First-principles data

PBEsol ΔSCF on r²SCAN+rVV10 geometries gives a surface Hf atom (bonded to 6 O and H, and to C of the adsorbate; 0.8 Å below the adsorbate-free surface's top heavy atom) beside intact adsorbed GaEt3 on clean monoclinic HfO$_{2}$($\bar{1}$11) surface (θ = 0.76 nm⁻²) (remark: its lab check passed, but had no case like this; less sure for a transition metal in a compound) a XPS chemical shift of Hf 4f7/2 from the substrate component of 0.02 eV.